Simulation summary

Within HSE06 hybrid DFT, BiSbI6 (R-3) (remark: doubtful: it includes the strain energy of another functional's geometry) is found to have a BiI3–SbI3 mixing energy (R-3 endmembers as reference) of 0.546 meV/atom.